Computed values

r2SCAN gives a (021)-oriented surface of orthorhombic Th<sub>3</sub>GeSi [Cmmm] an E<sub>vac</sub> − E<sub>F</sub> of 3.57 eV.
the RPA on a reaction (on r2SCAN's orbitals, with some energies from r2SCAN) predicts that cubic copper diselenide (remark: from its rivals) has an average potential for lithium uptake down to 0.05 V in the random phase approximation of 1.85 V.
HSE06 predicts that Lu2MnTiO6 [P21/c] has a ΔH<sub>f</sub> of -3.19 eV per atom.
r2SCAN predicts that the (010) surface of TaV5C3 [C2/m] has an E<sub>vac</sub> − E<sub>F</sub> of 3.46 eV.
HSE06 gives half-Heusler ZrPdGe a calculated electronic band gap of 0.88 eV.
r2SCAN gives monoclinic PdTe<sub>5</sub> [P2/m] a ΔH<sub>f</sub> of -0.13 eV per atom.
AFQMC on cohesion (against r2SCAN+rVV10) predicts that cubic K2TeCl6 [Fm-3m] has an AFQMC correction to E<sub>coh</sub> of -0.10 eV per atom.
r2SCAN+rVV10 predicts that rock-salt potassium bromide [Fm-3m] has a bulk modulus B<sub>0</sub> of 18 GPa. When KBr (Fm-3m) is measured, the bulk modulus is 14.8 GPa (NaCl structure, 298 K, adiabatic).
r2SCAN gives tetragonal V<sub>4</sub>Zn [I4/mmm] a ΔH<sub>f</sub> of -0.03 eV per atom.
r2SCAN gives a (100)-oriented surface of tetragonal Ca<sub>2</sub>IrIn<sub>8</sub> [P4/mmm] a surface formation energy of 0.78 J/m2.
r2SCAN gives Sr2GdCu3O7 [Pmmm] an average volume per atom of 12.5 Å³ per atom.
r2SCAN gives the (001) surface of Pt2SnSb3 [P21] an E<sub>vac</sub> − E<sub>F</sub> of 4.82 eV.